Computed values

| compound | symmetry | system | method | typical spacing from one phosphorus atom to the closest other phosphorus atom [Å] | typical distance d(P–Sc) to the closest Sc atom [Å] | typical distance d(P–Al) to the closest Al atom [Å] | typical spacing from one scandium atom to the closest other scandium atom [Å] | typical distance d(Sc–Al) to the closest Al atom [Å] | typical spacing from one aluminum atom to the closest other aluminum atom [Å] |
|---|---|---|---|---|---|---|---|---|---|
| Al3Sc | Pm-3m | randomly placed P atoms on Al sites, 2.9 per 100 lattice sites, or 4% of the Al sites | DFT-PBEsol | 5.15 | 2.73 | 2.82 | 4.04 | 2.84 | 2.85 |